{"compound": "ordered Al2S1.5Se1.5", "space_group": "P2/m", "method": "r²SCAN+D3(BJ)", "mean distance from the Al site to its 6 nearest neighbours [Å]": 2.523}